Simulation summary

At the GGA-PBEsol level, a kink in the [1$\bar{1}$1]-directed step bounding the (110) terrace of tungsten in Im$\bar{3}$m (non-reconstructed (13 11 $\bar{4}$) vicinal model, 9.1 Å between kinks, 9.3 Å terraces, W site with CN = 9 for r$_{cut}$ = 3.28 Å) shows an atomic shift from the bulk-truncated position perpendicular to the vicinal plane (positive toward the vacuum) of -0.14 Å, an average bond length change relative to bulk of -1.8 % and a centre of the occupied d band (ε$_{d}$ − E$_{F}$) of -2.40 eV.